DFT results

Compound & Case & Method & Remark & Bond length O-Si [Å] & Bond length O-Mo (to the adsorbate) [Å] \\
\hline
silanol-terminated SiO2 (α-cristobalite, (101) face) with 4.9 single ≡Si–OH sites per nm² & surface O atom (bonded to Si, and to Mo of the adsorbate; 0.4 Å below the adsorbate-free surface's top heavy atom) beside the adsorbed product of the step O-H* + MoCl5 → O-MoCl4* + HCl, 0.61 nm⁻² coverage & r²SCAN+rVV10 & the product may have lower forms & 1.68 & 1.79 \\